Calculated properties

We ran r2SCAN on the Al4La4SrLi10SiO20(0 1 0) surface (Cm, No. 8) and found that its surface energy is 1.39 J/m2. When the (0001) surface of TaSe2 (P-62c) is calculated with r²SCAN+rVV10, the surface energy is 0.16 J/m2. When the super-tetragonal BFO(2 1 2) surface is calculated with r²SCAN+U+rVV10 (remark: may be polar), the surface energy is 1.12 J/m2. We ran r2SCAN on the (100) surface of Zr3SbO8 (P1) and found that its surface energy is 0.07 J/m2. We ran r2SCAN on the (103) surface of La3Ni8P8 (P4/mmm) (no spin) and found that its surface energy is 1.02 J/m2. We ran r2SCAN on the Al2RuCa(0 1 0) surface (Cmcm, No. 63) and found that its surface energy is 0.82 J/m2. We ran r2SCAN on the Hf3MgN4(10-12) surface (P63/mmc, No. 194) and found that its surface energy is 1.99 J/m2. We ran r2SCAN on the (120) surface of MgBeS2 (Pna21) and found that its surface energy is 0.59 J/m2. When the ordered AgIn0.5Al0.5O2(10-10) surface (P-3m1, No. 164) is calculated with r2SCAN, the surface energy is 0.58 J/m2. We ran r2SCAN on the Nb8La3O24(4 2 -1) surface (C2/m, No. 12) and found that its surface energy is 1.06 J/m2. When the β-barium borate(11-20) surface is calculated with r²SCAN+rVV10 (remark: perhaps lowered by a distortion), the surface energy is 0.85 J/m2. We ran r2SCAN on the CuKSe2(1 0 0) surface (P4/mbm, No. 127) and found that its surface energy is 0.22 J/m2. We ran r2SCAN on the Ir3Y4(3 1 0) surface (I-43d, No. 220) and found that its surface energy is 1.30 J/m2. When the SnPtGe2As4(1 1 4) surface (I-42m, No. 121) is calculated with r²SCAN+rVV10, the surface energy is 0.53 J/m2. We ran r2SCAN on the Re2Nb3TiB4(1 0 2) surface (Amm2, No. 38) and found that its surface energy is 3.43 J/m2. We ran r2SCAN on the (01-1) surface of Na3La8CuNb4O24 (P-1) and found that its surface energy is 0.97 J/m2. We ran r2SCAN on the Al9Co2K(21-30) surface (P6/mmm, No. 191) (treated as non-magnetic) and found that its surface energy is 1.37 J/m2. We ran r2SCAN on the (112) surface of scheelite-type BaMoO4 (I41/a) and found that its surface energy is 0.51 J/m2. We ran r2SCAN on the Sc7LuLa8SbAsSe12S8Br2(1 0 -1) surface (P1, No. 1) and found that its surface energy is 0.66 J/m2. When the (112) surface of HfNbSi (I4/mmm) is calculated with r2SCAN, the surface energy is 2.08 J/m2. When the (1 1 0) surface plane of AuI (gold monoiodide) (Cmcm, No. 63) is calculated with r²SCAN+rVV10, the surface energy is 0.18 J/m2. When the Nb2Ra2O7(0 1 0) surface (Cmc21, No. 36) is calculated with r²SCAN+rVV10, the surface energy is 0.46 J/m2. When the NbMgO3(1 2 1) surface (P-1, No. 2) is calculated with r2SCAN, the surface energy is 1.26 J/m2. When the Ti4InN3(0001) surface (P63/mmc, No. 194) is calculated with r2SCAN, the surface energy is 1.78 J/m2.